DFT results

PBEsol on r2SCAN geometries predicts that Au diffusion by exchange with a vacancy in hexagonal MoC (space group P-6m2) (on Mo's site, paired with a vacancy of Mo) (remark: the same calculation in r2SCAN missed its lab check) has an activation energy of diffusion at a fixed vacancy concentration of 2.64 eV.
r2SCAN molecular dynamics gives one impact of a neutral 5 eV Cl atom on F/Si(100) at a coverage of 13.5 atoms/nm² (starting from the clean p(2×2) buckled-dimer surface) (incident along the normal, aimed at a point 0.1 Å from the highest Si atom, on a line that passes 1.30 Å from F 0.8 Å above the top and 1.50 Å from F 0.6 Å above the top, slab at 0 K) (remark: one trajectory, not a mean) a kinetic energy of the atoms that stay (at the run's end, after 254 fs) of 3.14 eV, a gain in potential energy (at the run's end, after 254 fs) of 1.47 eV and an energy carried off by the damping that stands for the surrounding solid (at the run's end, after 254 fs) of 0.45 eV.
HSE06 on r2SCAN geometries gives a Zn atom (bonded to 4 O; 3.37 Å from the defect) at an O vacancy (charge +2; the missing O was bonded to 1 In and 1 Ga; nearest metals In at 2.3 Å, Zn at 2.9 Å, Ga at 3.1 Å, In at 3.2 Å and In at 3.3 Å) in amorphous InGaZnO4 cooled from the melt at 3 K/ps (remark: such values missed their lab check; a learned potential made the glass; includes a lasting rearrangement of the glass) a quadrupole coupling C_Q of ⁶⁷Zn of -21.5 MHz.
rev-vdW-DF2//r2SCAN+rVV10 gives the etch step XeF2(g) → F (on 2 Ni) + XeF (on 2 Ni) (XeF2 breaking its Xe-F bond) on clean (100) surface of nickel (0.96 nm² cell) (remark: not checked against measurements) a reaction energy (from the separated reactants to the product) of -2.39 eV.